* m-hafnium(IV) oxide, complex of tungsten substituting for hafnium and silicon substituting for hafnium, charge -1, spin 1/2, about C1 symmetry, nucleus: O with 1 Si at 1.70 Å and 2 Hf at 2.13 Å, 5.72 Å from the atom with the most spin: HSE06 hybrid DFT (remark: may be spin-contaminated) principal ¹⁷O hyperfine value (smallest in size) 24.0 MHz, principal ¹⁷O hyperfine value (middle in size) 24.6 MHz, principal ¹⁷O hyperfine value (largest in size) 47.6 MHz, core-polarization part of the isotropic ¹⁷O hyperfine coupling -5.63 MHz
* loss of one H atom from adsorbed PH2 to the Pt(111) surface, leaving PH* and H*: harmonic transition-state theory on RPBE//rev-vdW-DF2 log10 of the forward rate constant in s⁻¹ (200 °C) 10.5, log10 of the forward rate constant in s⁻¹ (300 °C) 10.9, log10 of the forward rate constant in s⁻¹ (400 °C) 11.2, log10 of the backward rate constant in s⁻¹ (300 °C, per site at unit coverages) 5.4
* β-Ga2O3 (010) surface without adsorbates, surface Ga atom (bonded to 3 O, and to Cl of the adsorbate; 0.1 Å above the adsorbate-free surface's top heavy atom; Ga-O 1.77 to 1.91 Å, Ga-adsorbate Cl 2.30 Å; one of 2 alike) beside reacted ZrCl4 (split into Cl3Zr (on Ga and O) and Cl (on Ga)), areal coverage of 0.73 per square nanometer: r2SCAN ΔSCF on r2SCAN+rVV10 geometries (remark: its lab check passed, but had no case like this; the surface is metastable, as it has a lower form; other products may be lower) core-level Ga 2p3/2 binding-energy shift (relative to the substrate's own line) 0.12 eV, initial-state part of the Ga 2p3/2 shift (relative to the substrate's own line) 0.21 eV, final-state (screening) part of the Ga 2p3/2 shift (relative to the substrate's own line) -0.09 eV
* an N dangling bond (backed by two Si and one Ga) with O in place of the N near the interface of Si3N4 on the polar faces of Al0.25Ga0.75N, 1.4 Å into the amorphous Si3N4 from interface 1, the metal face, (0001), of Al0.25Ga0.75N against Si3N4: HISS (remark: one site in one model; the defect moves or rebonds away from this site; not checked against measurements) passivation reaction energy (negative if exothermic) exchanging atoms with O2 molecules and N2 molecules (Fermi level at mid-gap of Al0.25Ga0.75N) -3.28 eV
* MgF2 (P42/mnm), rutile-type structure, in tension along [001], other stresses relaxed: RPBE true tensile stress (at 15% tensile strain) 14.5 GPa, true tensile stress (at 17.5% tensile strain) 15.6 GPa
* zinc-blende indium monophosphide (F-43m), complex of tin substituting for indium and magnesium substituting for indium, ground-state structure at each charge state q: HSE06 hybrid DFT lowest principal value of the elastic dipole (positive if it expands the crystal) (charge 0) -1.2 eV, middle principal value of the elastic dipole (positive if it expands the crystal) (charge 0) -1.2 eV, highest principal value of the elastic dipole (positive if it expands the crystal) (charge 0) -1.0 eV
* CdTe (F-43m) with Li on 6.25% of the Cd sites (9.0×10²⁰ cm⁻³), periodic array of neutral dopants, at the undoped r2SCAN+rVV10 lattice, no spin-orbit coupling: r2SCAN meta-GGA (remark: not checked against measurements) Fermi level below the valence band edge (undoped host with as many holes in rigid bands) 0.198 eV, density of states at the Fermi level (undoped host with as many holes in rigid bands) 7.1e+21 per eV per cm³
* amorphous In-Ga oxide (In:Ga = 3:1), O atom (bonded to 1 In and 2 Ga; 2.80 Å from the defect) at interstitial H (charge -1; as a hydroxyl; nearest metals Ga at 2.3 Å, Ga at 2.4 Å, In at 2.8 Å, In at 3.0 Å and In at 3.1 Å): LAK on r2SCAN geometries (remark: such values missed their lab check; a learned potential made the glass; it may ionize in a larger cell; metals trap two of the electrons, and in HSE06 such forms are almost never as stable as charge +1) quadrupole coupling C_Q of ¹⁷O -3.93 MHz